Crystal & Space group & Case & Theory & Remark & Result \\
\hline
ScCoNiGa & F$\bar{4}$3m & neutral Sc antisite on the Ga site (Sc$_\text{Ga}$), calculated in a cell of 32 atoms & r2SCAN & - & DOS near E$_F$ (about ±0.4 eV) 0.334 states/eV per atom; spin polarization near the Fermi level 53.11 %; cell spin magnetic moment 8.067 μ_B; maximum site-projected spin moment 1.220 μ_B \\
Ta$_6$VRu & I4/mmm & substitutional Cu on the Ru site (Cu$_\text{Ru}$), 1 of 4 replaced & HSE06 & - & DOS near E$_F$ (about ±0.4 eV) 0.776 states/eV per atom \\
Mn$_{14}$FeCo & P4/mmm & substitutional Cr on the Mn site (Cr$_\text{Mn}$) (site 1 of 5), 1 of 28 replaced & BLYP & doubtful & DOS near E$_F$ (about ±0.4 eV) 1.509 states/eV per atom; spin polarization near the Fermi level 3.12 %; cell spin magnetic moment 2.215 μ_B; maximum site-projected spin moment 0.854 μ_B \\
Mg3ZrCu4 & R-3m & - & r²SCAN+SOC & - & DOS near E$_F$ (about ±0.4 eV) 0.417 states/eV per atom \\
Y$_4$CBiSb & Cmcm & - & r2SCAN & - & DOS near E$_F$ (about ±0.4 eV) 0.684 states/eV per atom; mixing energy relative to Y$_4$CSb$_2$ and Y$_4$CBi$_2$ in the I4/mmm structure 2.077 meV atom⁻¹ \\
Pd$_3$CuO$_6$ & R3 & neutral H interstitial defect (H$_\text{i}$), calculated in a cell of 40 atoms & r2SCAN & - & DOS near E$_F$ (about ±0.4 eV) 0.528 states/eV per atom \\
BaRuO$_3$ & P6$_3$mc & - & LAK & doubtful: the cells may be in different spin or electronic states, so their differences needn't come from the stated change & DOS near E$_F$ (about ±0.4 eV) 0.587 states/eV per atom \\
Hf$_2$Ti$_5$N$_7$ & R$\bar{3}$m & substitutional Pb on the Ti site (Pb$_\text{Ti}$) (site 3 of 3), x_Pb = 20% & vdW-DF2 & - & DOS near E$_F$ (about ±0.4 eV) 0.306 states/eV per atom \\
NaTi$_7$Al$_4$N$_4$ & Aem2 & dopants on mutually distant sites & HISS & - & DOS near E$_F$ (about ±0.4 eV) 0.267 states/eV per atom \\
Mg$_3$Y$_3$PtGa$_2$ & P31m & neutral vacancy on the Y sublattice (V$_\text{Y}$), calculated in a cell of 27 atoms & HSE06 & - & DOS near E$_F$ (about ±0.4 eV) 0.619 states/eV per atom \\
AgSn$_5$Sb$_4$ & Fmmm & substitutional Al on the Sn site (Al$_\text{Sn}$) (next to 1 Ag and 5 Sb), 1 of 15 replaced & r2SCAN & - & DOS near E$_F$ (about ±0.4 eV) 0.454 states/eV per atom \\
HfPd$_9$Zn$_2$ & P4/mmm & substitutional In on the Zn site (In$_\text{Zn}$), 1 of 4 replaced & PBEsol & - & DOS near E$_F$ (about ±0.4 eV) 0.755 states/eV per atom \\
Cu$_2$HgSiSeTe$_3$ & Cm & substitutional Zn on the Hg site (Zn$_\text{Hg}$), 1 of 4 replaced & PBEsol & - & DOS near E$_F$ (about ±0.4 eV) 0.095 states/eV per atom \\
V$_6$AlSn & Pm$\bar{3}$ & substitutional Zn on the Al site (Zn$_\text{Al}$), 1 of 4 replaced & r2SCAN & - & DOS near E$_F$ (about ±0.4 eV) 1.111 states/eV per atom; spin polarization near the Fermi level -25.70 %; cell spin magnetic moment 11.63 μ_B; maximum site-projected spin moment 0.474 μ_B \\
WPt6Ni & P4/mmm & neutral Pt vacancy (next to 8 Pt and 4 W), 32-atom cell & HSE06 & - & DOS near E$_F$ (about ±0.4 eV) 0.471 states/eV per atom; spin polarization near the Fermi level -15.46 %; maximum site-projected spin moment 1.049 μ_B \\
HfVS$_2$Se$_2$ & - & neutral vacancy on the Hf sublattice (v$_\text{Hf}$) in a sheet, calculated in a cell of 36 atoms & PBEsol & - & DOS near E$_F$ (about ±0.4 eV) 0.392 states/eV per atom; spin polarization near the Fermi level 4.27 %; cell spin magnetic moment 0.254 μ_B; maximum site-projected spin moment 0.226 μ_B \\